Simulation summary

DFT-r2SCAN predicts that CuInS5Zn3 in C222_1 (remark: no self-trapped carrier was found) has a self-trapping energy of the hole polaron of 0.00 eV.

r2SCAN+rVV10 predicts that AgKS4Y2 in Cmcm (remark: no self-trapped carrier was found) has a self-trapping energy of the hole polaron of 0.00 eV.